First-principles data

With r2SCAN meta-GGA, we obtain for AlAsO₄ (space group I4̄) a Vzz(Al) of 0.26 ×10²¹ V/m², a η of the EFG at Al of 0.00, an absolute value of eQV_zz/h at the aluminum nucleus of 0.935 MHz, a highest-frequency Al NQR line of 0.280 MHz, a Vzz(As) of -0.28 ×10²¹ V/m² and a η of the EFG at As of 0.00.

Calculations on YPdCuGa2 (space group I-4m2) with r2SCAN meta-GGA yield a Vzz(Pd) of -1.38 ×10²¹ V/m², a η of the EFG at Pd of 0.00, an absolute value of eQV_zz/h at the palladium nucleus of 22.0 MHz, a highest-frequency Pd NQR line of 6.61 MHz, a Vzz(Cu) of 0.34 ×10²¹ V/m² and a η of the EFG at Cu of 0.00.

With r2SCAN meta-GGA, we obtain for Sc2Co3Ga9 (space group C2/c) a Vzz(Sc) of 0.63 ×10²¹ V/m², a η of the EFG at Sc of 0.17, an absolute value of eQV_zz/h at the scandium nucleus of 3.34 MHz and a highest-frequency Sc NQR line of 0.714 MHz.

With r2SCAN meta-GGA, we obtain for Rb3PO4 (space group Pnma) a Vzz(P) of -0.43 ×10²¹ V/m² and a η of the EFG at P of 0.98.

Calculations on Mg₂Cu₂Si (space group C2/c) with r2SCAN meta-GGA yield a Vzz(Mg) of -0.64 ×10²¹ V/m², a η of the EFG at Mg of 0.43, an absolute value of eQV_zz/h at the magnesium nucleus of 3.08 MHz, a highest-frequency Mg NQR line of 0.894 MHz, a Vzz(Cu) of 4.55 ×10²¹ V/m² and a η of the EFG at Cu of 0.55.

Calculations on HfPd₆Sn (space group P4/mmm) with r2SCAN meta-GGA yield a Vzz(Hf) of 1.15 ×10²¹ V/m², a η of the EFG at Hf of 0.00, an absolute value of eQV_zz/h at the hafnium nucleus of 93.8 MHz, a highest-frequency Hf NQR line of 20.1 MHz, a Vzz(Sn) of 1.28 ×10²¹ V/m² and a η of the EFG at Sn of 0.00.

With r2SCAN+rVV10, we obtain for YSeI (space group Pmmn) a Vzz(Y) of -0.75 ×10²¹ V/m², a η of the EFG at Y of 0.47, a Vzz(Se) of 1.64 ×10²¹ V/m², a η of the EFG at Se of 0.31, a Vzz(I) of -13.4 ×10²¹ V/m² and a η of the EFG at I of 0.17.

With r2SCAN meta-GGA, we obtain for CrRu₂Zn (space group P4/mmm) a Vzz(Cr) of -0.55 ×10²¹ V/m², a η of the EFG at Cr of 0.00, an absolute value of eQV_zz/h at the chromium nucleus of 1.98 MHz, a highest-frequency Cr NQR line of 0.991 MHz, a Vzz(Ru) of 0.04 ×10²¹ V/m² and a Vzz(Zn) of 0.61 ×10²¹ V/m².

Calculations on Sc₂Co₂Ga (space group Immm) with r2SCAN meta-GGA yield a Vzz(Sc) of -2.32 ×10²¹ V/m², a η of the EFG at Sc of 0.60, an absolute value of eQV_zz/h at the scandium nucleus of 12.4 MHz, a highest-frequency Sc NQR line of 2.55 MHz, a Vzz(Co) of 1.04 ×10²¹ V/m² and a η of the EFG at Co of 0.55.

With r2SCAN meta-GGA, we obtain for La₄Mg₃Ni (space group P4/mmm) a Vzz(Ni) of -1.51 ×10²¹ V/m², a η of the EFG at Ni of 0.00, an absolute value of eQV_zz/h at the nickel nucleus of 5.90 MHz and a highest-frequency Ni NQR line of 2.95 MHz.

With r2SCAN meta-GGA, we obtain for Y₈AgIn₃ (space group P6₃mc) a Vzz(Ag) of 5.13 ×10²¹ V/m², a η of the EFG at Ag of 0.01, a Vzz(In) of -3.77 ×10²¹ V/m², a η of the EFG at In of 0.95, an absolute value of eQV_zz/h at the indium nucleus of 70.4 MHz and a highest-frequency In NQR line of 10.8 MHz.

Calculations on CaPtBr₅ (space group C2/c) with r2SCAN+rVV10 yield a Vzz(Ca) of 3.25 ×10²¹ V/m², a η of the EFG at Ca of 0.34, an absolute value of eQV_zz/h at the calcium nucleus of 3.21 MHz and a highest-frequency Ca NQR line of 0.680 MHz.

With r2SCAN+U, we obtain for melilite-type Ba₂MnSi₂O₇ a Vzz(Ba) of -8.20 ×10²¹ V/m², a η of the EFG at Ba of 0.54, an absolute value of eQV_zz/h at the barium nucleus of 46.8 MHz, a highest-frequency Ba NQR line of 24.5 MHz, a Vzz(Mn) of 5.93 ×10²¹ V/m² and a η of the EFG at Mn of 0.00.

With r2SCAN meta-GGA, we obtain for HfTiCu (space group P4/mmm) a Vzz(Hf) of -3.09 ×10²¹ V/m², a η of the EFG at Hf of 0.00, an absolute value of eQV_zz/h at the hafnium nucleus of 252 MHz, a highest-frequency Hf NQR line of 53.9 MHz, a Vzz(Ti) of 0.12 ×10²¹ V/m² and a η of the EFG at Ti of 0.00.

Calculations on ScCoNiSi₂ (space group I4̄m2) with r2SCAN meta-GGA yield a Vzz(Sc) of -0.41 ×10²¹ V/m², a η of the EFG at Sc of 0.00, an absolute value of eQV_zz/h at the scandium nucleus of 2.16 MHz, a highest-frequency Sc NQR line of 0.463 MHz, a Vzz(Co) of -1.58 ×10²¹ V/m² and a η of the EFG at Co of 0.00.

Calculations on Hf₃FePt₁₂ (space group P4/mmm) with r2SCAN meta-GGA yield a Vzz(Fe) of 0.96 ×10²¹ V/m² and a η of the EFG at Fe of 0.96.

With r2SCAN meta-GGA, we obtain for SrAuCd (space group Pnma) a Vzz(Sr) of 2.97 ×10²¹ V/m², a η of the EFG at Sr of 0.31, an absolute value of eQV_zz/h at the strontium nucleus of 21.9 MHz, a highest-frequency Sr NQR line of 3.63 MHz, a Vzz(Cd) of -4.61 ×10²¹ V/m² and a η of the EFG at Cd of 0.02.

With r2SCAN meta-GGA, we obtain for MnPd₂Ag (space group P4/mmm) a Vzz(Mn) of -0.83 ×10²¹ V/m², a η of the EFG at Mn of 0.00, an absolute value of eQV_zz/h at the manganese nucleus of 6.62 MHz, a highest-frequency Mn NQR line of 1.99 MHz, a Vzz(Pd) of 3.43 ×10²¹ V/m² and a η of the EFG at Pd of 0.00.

Calculations on TaVRu₂ (space group P4/mmm) with r2SCAN meta-GGA yield a Vzz(Ta) of 0.24 ×10²¹ V/m², a η of the EFG at Ta of 0.00, an absolute value of eQV_zz/h at the tantalum nucleus of 18.7 MHz, a highest-frequency Ta NQR line of 4.01 MHz, a Vzz(V) of 1.07 ×10²¹ V/m² and a η of the EFG at V of 0.00.

With r2SCAN+rVV10, we obtain for Cs₂CeIn₂As₄ (space group C2/m) a Vzz(Cs) of -5.49 ×10²¹ V/m², a η of the EFG at Cs of 0.35, an absolute value of eQV_zz/h at the cesium nucleus of 0.455 MHz, a highest-frequency Cs NQR line of 0.096 MHz, a Vzz(In) of -5.06 ×10²¹ V/m² and a η of the EFG at In of 0.77.

Calculations on La₈Ge₅P (space group I4̄) with r2SCAN meta-GGA yield a Vzz(P) of 2.77 ×10²¹ V/m² and a η of the EFG at P of 0.00.

With r2SCAN meta-GGA, we obtain for Au₆Zn₅Ga (space group Cmmm) a Vzz(Ga) of -0.70 ×10²¹ V/m², a η of the EFG at Ga of 0.36, an absolute value of eQV_zz/h at the gallium nucleus of 2.91 MHz and a highest-frequency Ga NQR line of 1.49 MHz.

Calculations on BaMgS₂ (space group P2₁/c) with r2SCAN+rVV10 yield a Vzz(Ba) of -4.48 ×10²¹ V/m², a η of the EFG at Ba of 0.76, an absolute value of eQV_zz/h at the barium nucleus of 25.6 MHz, a highest-frequency Ba NQR line of 14.0 MHz, a Vzz(Mg) of -1.02 ×10²¹ V/m² and a η of the EFG at Mg of 0.55.

Calculations on TlBaVF6 (space group P3m1) with r2SCAN+U yield a Vzz(V) of 9.23 ×10²¹ V/m², a η of the EFG at V of 0.00, an absolute value of eQV_zz/h at the vanadium nucleus of 11.6 MHz and a highest-frequency V NQR line of 2.49 MHz.

With r2SCAN+rVV10, we obtain for BaMgBiH (space group P3m1) a Vzz(Ba) of 4.85 ×10²¹ V/m², a η of the EFG at Ba of 0.00, an absolute value of eQV_zz/h at the barium nucleus of 27.7 MHz, a highest-frequency Ba NQR line of 13.8 MHz, a Vzz(Mg) of -0.18 ×10²¹ V/m² and a η of the EFG at Mg of 0.00.

With r2SCAN+rVV10, we obtain for K₂CdSb₂ (space group C2/m) a Vzz(Cd) of -7.15 ×10²¹ V/m² and a η of the EFG at Cd of 0.07.

Calculations on LaMn₄Sn₆ (space group I4̄2m) with r2SCAN meta-GGA yield a Vzz(La) of 6.03 ×10²¹ V/m², a η of the EFG at La of 0.27, an absolute value of eQV_zz/h at the lanthanum nucleus of 30.1 MHz, a highest-frequency La NQR line of 6.39 MHz, a Vzz(Mn) of -5.19 ×10²¹ V/m² and a η of the EFG at Mn of 0.81.

Calculations on TlFe(AsO₄)₂ (space group I4̄m2) with r2SCAN+U yield a Vzz(Tl) of 5.91 ×10²¹ V/m², a η of the EFG at Tl of 0.00, a Vzz(Fe) of -1.51 ×10²¹ V/m² and a η of the EFG at Fe of 0.01.

With r2SCAN meta-GGA, we obtain for trirutile Li₂TiF₆ a Vzz(Li) of 0.043 ×10²¹ V/m², a η of the EFG at Li of 0.85, an absolute value of eQV_zz/h at the lithium nucleus of 0.041 MHz, a highest-frequency Li NQR line of 0.023 MHz, a Vzz(Ti) of -1.54 ×10²¹ V/m² and a η of the EFG at Ti of 0.64.

With r2SCAN meta-GGA, we obtain for Zr3Fe8In (space group R3m) a Vzz(In) of 0.58 ×10²¹ V/m², a η of the EFG at In of 0.00, an absolute value of eQV_zz/h at the indium nucleus of 10.8 MHz and a highest-frequency In NQR line of 1.80 MHz.

With r2SCAN meta-GGA, we obtain for SrRu2Al2B (space group P4/mmm) a Vzz(Sr) of -6.61 ×10²¹ V/m², a η of the EFG at Sr of 0.00, an absolute value of eQV_zz/h at the strontium nucleus of 48.8 MHz, a highest-frequency Sr NQR line of 8.13 MHz, a Vzz(Ru) of 7.79 ×10²¹ V/m² and a η of the EFG at Ru of 0.60.

Calculations on SrSn(AsO4)2 (space group P-3) with r2SCAN meta-GGA yield a Vzz(Sr) of 1.69 ×10²¹ V/m², a η of the EFG at Sr of 0.00, an absolute value of eQV_zz/h at the strontium nucleus of 12.5 MHz, a highest-frequency Sr NQR line of 2.08 MHz, a Vzz(Sn) of -4.75 ×10²¹ V/m² and a η of the EFG at Sn of 0.00.